Calculated properties

Within DFT (r2SCAN), the (100) surface of In4AlP2Sb3 [C2] (14.6 Å film) is found to have an electron affinity of 3.42 eV.